| Crystal | Space group | Case | Functional | avg. 1NN radial relaxation around the defect (+ outward, − inward) [angstrom] | max. displacement of host atoms [angstrom] |
|---|---|---|---|---|---|
| Ga6P2As3Sb | P3m1 | neutral P-on-Ga antisite (site 5 of 6), 36-atom cell | GGA-PBEsol | 0.005 | 0.161 |